DFT results

Within PBE, tetragonal MnFe6Pt [P4/mmm, #123] is found to have a volume per atom of 12.4 Å³ per atom.